Ti₅Al₂C₃ MAX phase (+1% (11-20) biaxial strain) was studied in SevenNet-l3i5 (machine-learned potential), where its elastic strain energy equals 2.398 meV/atom and its mean in-plane stress σ∥ (positive = tensile) equals 2.859 GPa.
orthorhombic Pb₃SnSe₃Te [Amm2, No. 38] ((001)-plane biaxial strain: -3%, cell clamped out of plane) was studied in PET-MAD-S 1.6 (machine-learned potential), where its elastic strain energy equals 18.73 meV/atom and its mean in-plane stress σ∥ (positive = tensile) equals -3.527 GPa.
Within PET-MAD-S 1.6+D3(BJ) (machine-learned potential), monoclinic Po₃AsP [P2/c, No. 13] (+2.25% (100) biaxial strain) is found to have an elastic strain energy of 2.757 meV/atom and a mean in-plane stress σ∥ (positive = tensile) of 0.612 GPa.
orthorhombic copper germanide (uniaxial strain ∥ [010]: +2.4%, transverse dimensions constant) was studied in MACE-MPA-0 (machine-learned potential), where its elastic strain energy equals 3.765 meV/atom and its uniaxial stress (tension positive) equals 3.703 GPa.
orthorhombic MgTiCdGa [Pmmm, No. 47] (-0.5% (010) biaxial strain) was studied in MACE-MPA-0 (machine-learned potential), where its elastic strain energy equals 0.378 meV/atom and its mean in-plane stress σ∥ (positive = tensile) equals -0.684 GPa.
rhombohedral In₆WO₁₂ [R-3, No. 148] (uniaxial strain ∥ [0001]: +3.6%, transverse dimensions constant) was studied in GGA-PBEsol, where its elastic strain energy equals 11.70 meV/atom and its uniaxial stress (tension positive) equals 8.399 GPa.
orthorhombic PuCo₂Si₂ [Fmmm, No. 69] (+1.5% uniaxial deformation along [100]) was studied in MACE-MPA-0 (machine-learned potential), where its elastic strain energy equals 1.616 meV/atom and its uniaxial stress (tension positive) equals 2.263 GPa.
CdSnAs2 [Ama2] (-1.5% biaxial strain in the (001) plane) was studied in PET-MAD-S 1.6 (machine-learned potential), where its elastic strain energy equals 2.403 meV/atom and its mean in-plane stress σ∥ (positive = tensile) equals -0.911 GPa.
Within GGA-PBEsol, MnFe4Al3 [P4/mmm] (+2% uniaxial strain along [001]) (remark: doubtful) is found to have an elastic strain energy of 2.951 meV/atom.
wurtzite-stannite copper cadmium germanium sulfide [Pmn2₁, No. 31] (-1% (010) biaxial strain) was studied in PET-MAD-S 1.6 (machine-learned potential), where its elastic strain energy equals 1.388 meV/atom and its mean in-plane stress σ∥ (positive = tensile) equals -1.148 GPa.
triclinic C₁₀H₁₄MgN₄O₈ [P-1, No. 2] (-1.5% (001) biaxial strain) was studied in SevenNet-l3i5+D3(BJ) (machine-learned potential), where its elastic strain energy equals 0.357 meV/atom and its mean in-plane stress σ∥ (positive = tensile) equals -0.407 GPa.
rhombohedral PtP [R-3m, No. 166] (-4.5% (0001) biaxial strain) was studied in PET-MAD-S 1.6 (machine-learned potential), where its elastic strain energy equals 35.09 meV/atom and its mean in-plane stress σ∥ (positive = tensile) equals -6.359 GPa.
orthorhombic Gd₃RuO₇ [Cmcm, No. 63] (-0.75% (010) biaxial strain) was studied in PET-OMat-S (machine-learned potential), where its elastic strain energy equals 1.495 meV/atom and its mean in-plane stress σ∥ (positive = tensile) equals -2.410 GPa.
Within PET-OMAD-S+D3(BJ) (machine-learned potential), Mg4WTe3O16 [C2] (-2% biaxial strain in the (001) plane) is found to have an elastic strain energy of 7.514 meV/atom and a mean in-plane stress σ∥ (positive = tensile) of -5.642 GPa.
Within GGA-PBEsol, CaOF [C2/m] (+1.2% biaxial strain in the (001) plane) is found to have an elastic strain energy of 0.778 meV/atom and a mean in-plane stress σ∥ (positive = tensile) of 1.691 GPa.
Within HSE06, hexagonal Ti₂CuAl₃ [P6₃/mmc, No. 194] (strained +3.6% in shear between [11-20] and [0001]) (remark: doubtful) is found to have an elastic strain energy of 4.989 meV/atom and a shear stress of 2.918 GPa.
cubic cobalt [P4₁32, No. 213] (-1.5% (110) biaxial strain) was studied in EAM (force field), where its elastic strain energy equals 4.062 meV/atom and its mean in-plane stress σ∥ (positive = tensile) equals -3.840 GPa.
monoclinic NaScAs₂O₇ [C2, No. 5] (-1% (001) biaxial strain) was studied in PET-OMAD-S (machine-learned potential), where its elastic strain energy equals 0.936 meV/atom and its mean in-plane stress σ∥ (positive = tensile) equals -1.155 GPa.
tetragonal Pd₅Ag₂Te [I4mm, No. 107] (uniaxial strain ∥ [001]: +2.4%, transverse dimensions constant) was studied in SevenNet-0 (machine-learned potential), where its elastic strain energy equals 4.690 meV/atom and its uniaxial stress (tension positive) equals 3.580 GPa.
Within CHGNet 0.3.0 (machine-learned potential), γ-Nb₄N₃ [I4/mmm, No. 139] (strained +6.75% in shear between [001] and [100]) is found to have an elastic strain energy of 4.437 meV/atom and a shear stress of 1.909 GPa.
CuAl2-type AgIn₂ (+1.5% uniaxial deformation along [001]) was studied in PET-MAD-S 1.6 (machine-learned potential), where its elastic strain energy equals 0.800 meV/atom and its uniaxial stress (tension positive) equals 0.739 GPa.
alpha-quartz GeO2 [P3121] (-2% uniaxial strain along [0001]) was studied in AM05, where its elastic strain energy equals 1.616 meV/atom and its uniaxial stress (tension positive) equals -1.946 GPa.
Within r²SCAN, triclinic Mn₅FePt₂Ni₈ [P-1, No. 2] ((001)-plane biaxial strain: -3%, cell clamped out of plane) (remark: doubtful) is found to have an elastic strain energy of 32.13 meV/atom and a mean in-plane stress σ∥ (positive = tensile) of -14.91 GPa.
Within LDA, monoclinic In₅Ga₃Te₈ [Pm, No. 6] (+1% (001) biaxial strain) (remark: doubtful) is found to have an elastic strain energy of 1.599 meV/atom.